Crystal, Symmetry, System, Method, Remark, Result
Pt1 S8 Se2 Sn4, Cm, "two-dimensional crystal, 2 layers", OFR2, -, calculated band gap 1.33 eV
Fe3Al2Ge, P63/mmc, "(10-10) surface, 12.6 Å film", HSEsol, -, calculated band gap 0.00 eV
Cu2 Ga1 Hf2 In1 Pd2, P-4m2, "V_Ga^0, 32-atom cell", HSEsol, -, density of states within about 0.4 eV of the Fermi level 0.313 states/eV per atom
Fe4 Mo1, I4/mmm, "(001) face, 14.5 Å film", WC, doubtful: it includes the strain energy of another functional's geometry, surface energy 3.20 J/m2
Sn3Ge4, Cm, "neutral Ge-on-Sn antisite (site 1 of 6), 42-atom cell", PBE0, -, calculated widest gap near the Fermi level 0.415 eV; calculated gap between filled and empty levels 0.415 eV
Cr1 Ti2 V2, Fmmm, -, HSE06 hybrid DFT, -, calculated band gap 0.00 eV
F1 I2 K1 Sn1, P21/m, "Te_I (5-fold site), 1 in 12", r2SCAN+D3(BJ)-ATM, doubtful: it includes the strain energy of another functional's geometry, substitution energy 1.92 eV
W4Mo4Cr, Fmmm, "(010) surface, 18.7 Å film", r2SCAN meta-GGA, -, surface energy 3.45 J/m2